r²SCAN predicts that interstitial oxygen near the SiO$_2$/Si(111) heterointerface (host a-SiO$_2$, depth from interface 1: 6.2 Å, bonded neighbors: 2 Si at q = 0, 2 Si at q = -2) (remark: one site in one model; shallow levels aren't counted; includes a wider rearrangement of the stack; its depth differs with its charge) has an equilibrium charge state for any Fermi level position in the Si gap of -2 e.
r²SCAN gives a Si dangling bond (backed by three Si) with added F near the interface of HfO2/SiO2 on Si(001) (model 2) (at a depth of 0.8 Å in Si, measured from interface 1 between its upper (001) face and SiO$_2$) (remark: one site in one model; shallow levels aren't counted; a lower structure may be missing) an equilibrium charge state for any Fermi level position in the Si gap of 0.00 e.
HISS gives a Si dangling bond (Si_3≡Si•) with added S near the HfO$_2$/Si(001) interface (at a depth of 0.6 Å in Si, measured from interface 1 between its upper (001) face and HfO$_2$) (remark: one site in one model; shallow levels aren't counted; a lower structure may be missing; the passivant also bonds to other atoms; the defect moves or rebonds away from this site) an equilibrium charge state for any Fermi level position in the Si gap of 0.00 e.
TASK predicts that an O vacancy near the interface of Hf0.5Zr0.5O2/SiO2 on Si(001) (1.6 Å into the amorphous SiO2 from interface 2, the first interface of SiO2 with Hf0.5Zr0.5O2, at a site bonded to 2 Si) (remark: one site in one model; shallow levels aren't counted) has an equilibrium charge state for any Fermi level position in the Si gap of 0.00 e.